Calculations on La6RuGa3 (space group P21/c) with DFT (r2SCAN) yield an electrons per atom (filled shells, Ga 4s) of 1.2, a band centre from the Fermi level (filled shells, Ga 4s) of -5.65 eV, an electrons per atom (filled shells, Ga 4p) of 2.1 and a band centre from the Fermi level (filled shells, Ga 4p) of -1.14 eV.